* stishovite (SiO2) (P42/mnm), (100) surface, 10.5 Å film: RPBE+D3 ionization potential 8.5 eV; vs experiment: SiO2 (amorphous): ionisation energy 9.4 eV
* Sn2AsBr (Pmn21), sheet, number of layers: 1: LDA ionization potential 5.2 eV